NaSrCeBr6 [P-31c, No. 163] by r²SCAN+U → energy above hull 27 meV/atom, density 3.79 g/cm³
Li4NiTaO6 [C2, No. 5] by r²SCAN+U → energy above hull 31 meV/atom, density 5.64 g/cm³, formation energy with spin-orbit coupling -2.329 eV/atom